DFT results

DFT (PBEsol) gives Mg$_3$BN (P$\bar{3}$m1) a mass density of 2.33 g/cm^3, an E$_{hull}$ (compound itself excluded from the hull) of 209 meV per atom and a N(E$_F$) of 0.23 per eV per atom. r2SCAN+rVV10 gives a (001)-oriented Zr$_2$TiGeO$_8$ surface (I$\bar{4}$) a specific surface energy of 1.40 J/m^2. HSE06, on the structure from r2SCAN+U gives FeNbO4 (C2/m) a high-frequency dielectric constant of 4.70. rev-vdW-DF2 predicts that BaMgCdSb2 (Pnma) has a mass density of 5.46 g/cm^3 and an E$_{hull}$ (compound itself excluded from the hull) of 36 meV per atom. DFT (r2SCAN) gives Mg$_2$TiNi$_2$ (P$\bar{3}$m1) a spin polarization P of the electric current (P < 0 for minority spin) of 0.00 %, a lowest plasma frequency ω$_p$ along any direction of 3.68 eV, a highest Drude plasma frequency along any direction of 4.90 eV, a resistivity–MFP product of 10.9 10⁻¹⁶ Ω m², a best-axis ρλ product of 9.6 10⁻¹⁶ Ω m² and a resistivity times electron mean free path along the axis where the product is largest of 15.3 10⁻¹⁶ Ω m². r2SCAN+rVV10 gives AsOCl (P2$_1$2$_1$2$_1$) a total magnetic moment per atom of 0.00 μ_B/atom. DFT (PBEsol) predicts that MgZn$_2$Al$_2$Ge$_2$ (P$\bar{3}$m1) has a theoretical bandgap of 0.00 eV. DFT (r2SCAN) predicts that Ag$_2$SiTe$_3$ (Cc) has a V/N of 30.4 A^3/atom. r2SCANh gives NbNOF$_6$ (P$\bar{1}$) a theoretical bandgap of 4.62 eV. DFT (r2SCAN) predicts that Pd2Ga (Pnma) has an intrinsic resistivity at 300 K of 17.2 μΩ-cm. r2SCAN+rVV10 gives Li$_4$C$_3$ (C2/m) a theoretical bandgap of 0.62 eV. DFT (PBEsol) predicts that Ca3AuN (Pm-3m) has a mass density of 5.08 g/cm^3, an E$_{hull}$ (compound itself excluded from the hull) of 30 meV per atom and a N(E$_F$) of 0.49 per eV per atom. DFT (r2SCAN) gives a (10$\bar{1}$0)-oriented Ca$_2$PbO$_4$ surface (P$\bar{6}$2m) a specific surface energy of 0.78 J/m^2. hybrid DFT (HSE06) predicts that Zr$_3$TiNb$_4$O$_{12}$N$_4$ (P1) has a total (electronic + ionic) dielectric constant of 25.9. DFT (r2SCAN) predicts that TaVMn$_2$ (Fm$\bar{3}$m) has an incompressibility of 253 GPa. G0W0@r2SCAN predicts that AlTe (P63/mmc) (start: r²SCAN) has a minimum direct band gap E$_g$ (G0W0 on r2SCAN) of 2.95 eV and a r2SCAN-based G0W0 direct–fundamental gap difference of 1.00 eV.